DFT results

| compound | system | functional | remark | log10 of the net rate per site in s⁻¹ at 150 °C, ignoring competing reactions | log10 of the net rate per site in s⁻¹ at 250 °C, ignoring competing reactions | log10 of the net rate per site in s⁻¹ at 350 °C, ignoring competing reactions |
|---|---|---|---|---|---|---|
| amorphous SiO2 with 4.1 OH per nm² | reaction O-H* + Hf(MeCp)2Me(OMe) → O-Hf(MeCp)2Me* + MeOH (Hf(MeCp)2Me(OMe) = methoxo(methyl)bis(methylcyclopentadienyl)hafnium) at a full inhibitor layer of (dimethylamino)trimethylsilane (bound by SiMe3(NMe2) + H* → SiC3H9* + C2H7N; 2.8 per nm²), 1.45 nm² cell, gas at 10 Pa | transition-state theory on ωB97M-V//r²SCAN+rVV10 | not checked against measurements; a higher saddle may lie on the way; a spectator ligand has slipped on or left its metal; one patch of a glass that a learned potential made; the slab has a lower form; with estimated vibrations | -30.2 | -25.4 | -22.1 |